Computed values

A C atom (in C9H21O3Ti; bonded to 3 H and C; one of 6 alike) of the adsorbed product of the step O-H* + Ti(OiPr)4 → O-Ti(OiPr)3* + iPrOH on hydroxylated anatase TiO2(001) slab with 4.7 terminally bound OH per nm² of surface (adsorbed at a surface density of 0.78 × 10¹⁴ per cm²) was studied in r²SCAN on r²SCAN+rVV10 geometries (remark: the real surface's full reconstruction is left out; the product may have lower forms), where its Bader charge of C (ground state) equals -0.06 e, its Bader charge of C (with the core hole, counting its charge) equals -1.11 e, its adsorbate's gain of Bader electrons with the core hole (which overstates the charge transfer) equals 0.11 and its range of the initial-state C 1s shifts over the like atoms (highest less lowest) equals 0.26 eV.
A C atom (bonded to 3 H and C) of intact adsorbed EtCOOH on bare CoSi2(111), ending in a Si-Co-Si trilayer (coverage 0.91 per nm²) was studied in r²SCAN on r²SCAN+rVV10 geometries (remark: at best metastable, as a reacted form is lower), where its Bader charge of C (ground state) equals 0.04 e.
Within r²SCAN on r²SCAN+rVV10 geometries, a C atom (in C4H10Ga; bonded to 2 H, C and Ga; one of 2 alike) of reacted GaEt3 (split into C4H10Ga (on Si) and C2H5 (on Si)) on bare Si(100), with buckled dimers (p(2×2)) (coverage 0.85 per nm²) (remark: other products may be lower) is found to have a Bader charge of C (ground state) of -0.34 e, a Bader charge of C (with the core hole, counting its charge) of -1.16 e and an adsorbate's gain of Bader electrons with the core hole (which overstates the charge transfer) of 0.34.
A C atom (bonded to 3 H and C) of intact adsorbed EtCOOH on Ru(0001), with a quarter layer of O in hcp hollows (2×2) (coverage 0.99 per nm²) was studied in r²SCAN on r²SCAN+rVV10 geometries (remark: the hole is probably overscreened in this small cell), where its Bader charge of C (with the core hole, counting its charge) equals -1.11 e and its adsorbate's gain of Bader electrons with the core hole (which overstates the charge transfer) equals 0.28.
A C atom (in a molecule with no bond to the surface; bonded to 2 H, N and C; one of 2 alike) of intact adsorbed trimethyl(pyrrolidino)silane on α-cristobalite SiO2(101) with 4.9 single silanols per nm² (coverage 0.61 per nm²) was studied in r²SCAN on r²SCAN+rVV10 geometries, where its Bader charge of C (ground state) equals 0.29 e, its Bader charge of C (with the core hole, counting its charge) equals -0.77 e and its adsorbate's gain of Bader electrons with the core hole (which overstates the charge transfer) equals 0.06.
A C atom (bonded to H and 2 C; one of 5 alike) of intact adsorbed aniline on clean (001) face of TiSi2 in the C54 structure (adsorbed at a surface density of 0.64 × 10¹⁴ per cm²) was studied in r²SCAN on r²SCAN+rVV10 geometries (remark: the thin slab distorts; the surface is metastable, as it has a lower form; a bond of the surface opens), where its Bader charge of C (ground state) equals -0.02 e, its Bader charge of C (with the core hole, counting its charge) equals -1.29 e, its adsorbate's gain of Bader electrons with the core hole (which overstates the charge transfer) equals 0.79 and its range of the initial-state C 1s shifts over the like atoms (highest less lowest) equals 0.11 eV.
A C atom (bonded to 3 C and Mg; one of 2 alike) of gaseous bis(ethylcyclopentadienyl)magnesium (Mg(EtCp)2) (isolated gas-phase molecule) was studied in r²SCAN on r²SCAN+rVV10 geometries, where its Bader charge of C (ground state) equals -0.20 e and its Bader charge of C (with the core hole, counting its charge) equals -1.27 e.
Within r²SCAN on r²SCAN+rVV10 geometries, a C atom (bonded to H and 2 C, and to 3 Mo of the surface) of intact adsorbed HfCp2Me2 on bare Mo(110) (coverage 0.89 per nm²) (remark: partly dissociated, with a bond stretched by over 18%; at best metastable, as a reacted form is lower) is found to have a Bader charge of C (ground state) of -0.38 e, a Bader charge of C (with the core hole, counting its charge) of -1.20 e and an adsorbate's gain of Bader electrons with the core hole (which overstates the charge transfer) of 0.81.